DFT results

OH-terminated amorphous SiO2 (4.1 OH nm⁻²), reaction O-H* + HfCp(NMe2)3 → O-Hf(C5H5)(NMe2)2* + HNMe2 (HfCp(NMe2)3 = (cyclopentadienyl)tris(dimethylamido)hafnium) at a full inhibitor layer of acetic acid (bound by AcOH + OH* → C2H3O2* + H2O; 3.4 per nm²), 1.45 nm² supercell
functional: ωB97M-V//r2SCAN+rVV10
remark: not checked against measurements; an unconfirmed saddle; one patch of a glass that a learned potential made; the slab has a lower form
E_TS relative to the separated reactants: -0.49 eV
E_a from the adsorbed state: 0.37 eV
ΔE_TS = E_TS(with inhibitor) − E_TS(without inhibitor), best site on each surface: 1.22 eV